Simulation summary

Q: What does rev-vdW-DF2 on r²SCAN+rVV10 geometries give for one N2 molecule in a-HfAl2O5 (remark: not checked against measurements; a learned potential made the glass; for the intact gas, which may also react with the glass; in some cells counted from a lower form of the glass, or the gas is partly an ion, which semilocal DFT favours, or one of the path's saddles is unconfirmed, so the barrier may be too low, or a lower path may be missing, or the gas reacts beyond the saddle)?
A: The median percolation barrier for diffusion through 5 glass cells, each measured from its deepest site is 3.68 eV.

Task: estimate the r²SCAN+rVV10 result for one Ne atom in a-La2Si2O7 (remark: not checked against measurements; a learned potential made the glass; in some cells the energy may include a settling of the glass, or the top is approximate, as no saddle converged, or the gas only turns or shifts at the saddle, or counted from a lower form of the glass, or a structure isn't fully relaxed).
Answer: median percolation barrier for diffusion through 5 glass cells, each measured from its deepest site 1.46 eV and diffusion activation barrier ED with zero-point vibrational energy (deepest well to the highest point on the easiest path through the amorphous matrix, median for 5 cells) 1.47 eV

Task: estimate the r²SCAN+rVV10 result for one Ar atom in amorphous TiSi2O6 (remark: not checked against measurements; a learned potential made the glass; in some cells counted from a lower form of the glass).
Answer: median percolation barrier for diffusion through 5 glass cells, each measured from its deepest site 1.49 eV and diffusion activation barrier ED with zero-point vibrational energy (deepest well to the highest point on the easiest path through the amorphous matrix, median for 5 cells) 1.50 eV